Calculated properties

Formula; Space group; Functional; Result
monoclinic C2H8N4O3; P21/c, no. 14; r2SCAN+rVV10; "avg. Bader vol. (C) 4.0 Å^3; avg. Bader vol. (H) 2.3 Å^3; avg. Bader vol. (O) 17.6 Å^3; avg. Bader vol. (N) 14.9 Å^3"
hexagonal Ba5Sb3Cl; P63/mcm, no. 193; r2SCAN+rVV10; cell volume per atom 37.9 Å^3/atom
orthorhombic SrNiIrAl5; Imm2, no. 44; r2SCAN; "elastic stiffness C11 145 GPa; elastic stiffness C12 53.0 GPa; elastic stiffness C13 34.1 GPa; elastic stiffness C22 181 GPa; elastic stiffness C23 58.8 GPa; elastic stiffness C33 121 GPa"
tetragonal Sr2Pd3Sn4Bi; P-4m2, no. 115; r2SCAN; "Sr 4d PDOS at EF (states/eV/Sr atom) 0.32; Pd 4d PDOS at EF (states/eV/Pd atom) 0.20; Sn 5s PDOS at EF (states/eV/Sn atom) 0.062; Sn 5p PDOS at EF (states/eV/Sn atom) 0.41; Bi 6s PDOS at EF (states/eV/Bi atom) 0.064; Bi 6p PDOS at EF (states/eV/Bi atom) 0.21"